DFT results

| compound | symmetry | system | theory | remark | me* [m₀] |
|---|---|---|---|---|---|
| YAsO4 | P21/c | - | rSCAN | - | 0.49 |
| K₂MgSe₃SiTe | Cm | in the MgTl₂SiTeSe₃ lattice | AK13 | - | 0.68 |
| LiLuS2 | R-3m | -4.5% biaxial strain in the (0001) plane, other dimensions held | DFT-LDA | - | 0.33 |
| LaYScAlO6 | R3 | -1% uniaxial strain along [11-20] | DFT (PBEsol) | doubtful | 1.01 |
| NaBe4As2P | C2/m | - | r2SCAN meta-GGA | doubtful | 0.35 |
| CdHgMgS₃ | P3m1 | in the MgHgZnS₃ lattice | r2SCAN meta-GGA | - | 0.15 |
| F₅GaHg | Immm | - | PBEsol+U | doubtful: the result may have an error that comes from the set-up or the analysis | 0.60 |
| ordered YGa₀.₅Al₀.₅N₂ | C2/m | uniaxially strained by +1% along [010], zero transverse strain | TASK | doubtful | 0.39 |